DFT results

The (110) face of tetragonal CaSc4Zn5 [P4/mmm] (film thickness 9.5 Å) was studied in DFT-PBEsol, where its surface formation energy equals 1.26 J m-2. Within DFT-r2SCAN, the (100) face of monoclinic Fe2Co3Ni2 [C2/m] (film thickness 7.7 Å) is found to have a mean distance to the closest neighbouring atom of 2.388 angstrom, a vertical distance between the film's topmost and bottommost nuclei of 6.740 angstrom and a minimum nearest-neighbour distance of 2.362 angstrom. Within DFT-PBEsol, monoclinic Ta2Mn7FeCd2 [Pm] is found to have a mean interatomic distance between iron and its 6 nearest neighbouring atoms of 2.399 angstrom and a mean interatomic distance between manganese and its 6 nearest neighbouring atoms of 2.385 angstrom. Within DFT-r2SCAN, As-site Si (site 1 of 2) in monoclinic Cd2Ge2PAs3 [C2] (1/12 substitution) (remark: doubtful: the moment doesn't fit the electron count, so bands are partly filled on this k-mesh) is found to have a M_tot per cell of 0.889 Bohr magnetons and a maximum site-projected spin moment of 0.152 Bohr magnetons. Within DFT-PBEsol, the (010) face of orthorhombic CsAu2P [Cmcm] (film thickness 7.2 Å) is found to have an electron affinity of 2.28 eV. Te substituting for Sb in CdSbP [C2] (1 in 8) was studied in DFT-HSE06 (remark: doubtful: it includes the strain energy of another functional's geometry), where its substitution energy equals 0.46 eV. As-site Zn in cubic Ti4As3 [I-43d] (1/12 substitution) was studied in DFT-r2SCAN, where its DOS within ~0.4 eV of E_F equals 0.686 states/eV per atom. orthorhombic In2Al3PAs4 [Imm2] was studied in DFT (LDA), where its theoretical largest E_g near the Fermi energy equals 0.860 eV and its theoretical electronic gap between occupied and empty levels equals 0.860 eV. Sn-site Ag in monoclinic Ba2CaSnSe4 [P2/m] (1/4 substitution) was studied in DFT-PBEsol (remark: doubtful), where its substitution energy equals 1.63 eV. Within r2SCAN+rVV10, orthorhombic Rb3NbS2Te2 [Fmm2] (remark: doubtful) is found to have a directionally averaged hole effective mass (harmonic mean) of 1.007 mₑ. Within BEEF-vdW, the (100) face of tetragonal MgCu2GeSe4 [I-42m] (film thickness 5.7 Å) is found to have a valence band maximum below the vacuum level of 5.70 eV. S substituting for P in La4GePTe2 [P2/m] (1 in 4) was studied in DFT-r2SCAN, where its DOS within ~0.4 eV of E_F equals 0.356 states/eV per atom. Within DFT-r2SCAN, Te-site P in trigonal Mg2Cd2S3Te [P3m1] (1/4 substitution) is found to have an a-axis lattice constant of 4.162 angstrom, a c of 13.71 angstrom, an average bond length at the dopant site (4 nearest neighbors) of 2.498 angstrom and a ΔV_atom/V_atom of -2.395 %. The (001) face of monoclinic Au4Sn2Bi3 [C2/m] (film thickness 8.1 Å) was studied in DFT-r2SCAN, where its mean distance to the closest neighbouring atom equals 2.808 angstrom, its vertical distance between the film's topmost and bottommost nuclei equals 6.724 angstrom and its minimum nearest-neighbour distance equals 2.771 angstrom. InGaAl3P5 [Cm] was studied in r2SCAN+D4, where its theoretical largest E_g near the Fermi energy equals 1.452 eV and its theoretical electronic gap between occupied and empty levels equals 1.452 eV. The (001) surface of NbFeGe [Pnma] (10.5 Å film) was studied in vdW-DF, where its DOS within ~0.2 eV of E_F equals 0.780 states/eV per atom, its spin polarization near the Fermi level equals -20.21 % and its maximum site-projected spin moment equals 2.552 Bohr magnetons. RhNi4 [I4/mmm] was studied in DFT-HSE06 (remark: doubtful: it includes the strain energy of another functional's geometry), where its formation enthalpy equals -0.04 eV/atom. Within r2SCAN+SOC, the (100) face of tetragonal LaIr2B2C [I4/mmm] (film thickness 3.8 Å) is found to have an electron work function of 4.10 eV. The (010) face of monoclinic Pb2HgO2Cl2 [C2/m] (film thickness 7.8 Å) was studied in DFT-HSE06, where its electron affinity equals 2.72 eV. Within OFR2, the neutral N self-interstitial in monoclinic Hf3Zr3Ti2N8 [Cm] (supercell of 48 atoms) is found to have a DOS within ~0.4 eV of E_F of 0.335 states/eV per atom. Within DFT-PBEsol, Sb-site As (5-fold site) in orthorhombic LaCu2Sb2 [Cmme] (1/12 substitution) is found to have an a-axis lattice constant of 6.454 angstrom, a b-axis lattice constant of 6.506 angstrom, a c of 9.969 angstrom, an average bond length at the dopant site (5 nearest neighbors) of 2.411 angstrom and a ΔV_atom/V_atom of -1.361 %. Within DFT-PBEsol, the (101) face of tetragonal Ta2W3 [P4/mmm] (film thickness 12.5 Å) is found to have a DOS within ~0.2 eV of E_F of 0.787 states/eV per atom. Within DFT-r2SCAN, Sc-site Mn in orthorhombic ScFe2CP [Cmcm] (1/6 substitution) (remark: doubtful: the cells may be in different spin or electronic states, so their differences needn't come from the stated change) is found to have a substitution energy of 2.79 eV. Within MACE-MPA-0 (machine-learned potential), CdGePAs [I212121] is found to have an atomic volume of 24.6 A^3/atom. Within DFT (LDA), Y-site Hf in β-yttrium pyrosilicate [C2/m] (1/6 substitution) is found to have a M_tot per cell of 0.926 Bohr magnetons. Within DFT-HSE06, a neutral Se vacancy (next to 3 Cd and 1 Zn) in Cd3Zn2SSe4 [Cm] (30-atom cell, from the pure elements) (remark: doubtful: it includes the strain energy of another functional's geometry) is found to have a defect formation energy of 2.68 eV. S-site P in monoclinic Sc4NS [C2/m] (1/6 substitution) was studied in DFT-PBEsol, where its substitution energy equals 1.10 eV. Hg2Mo2O7 [P-1] was studied in DFT-HSE06, where its a-axis lattice constant equals 7.083 angstrom, its b-axis lattice constant equals 7.280 angstrom and its c equals 8.362 angstrom. Sn-site Bi (site 1 of 2) in rhombohedral Si2GeSn [R3m] (1/8 substitution) was studied in DFT-r2SCAN, where its substitution energy equals 1.27 eV. Within DFT-PBEsol, Pt-site Cu in fluorite-type PtSn2 (x_Cu = 25%) (remark: doubtful) is found to have a DOS within ~0.4 eV of E_F of 0.401 states/eV per atom. Within DFT-PBEsol, the (100) face of monoclinic In4AlP2Sb3 [C2] (film thickness 14.6 Å) is found to have a valence band maximum below the vacuum level of 4.31 eV. The neutral Os self-interstitial in trigonal BaOsCoO6 [P312] (supercell of 27 atoms) was studied in DFT-r2SCAN (remark: doubtful), where its maximum site-projected spin moment equals 1.281 Bohr magnetons.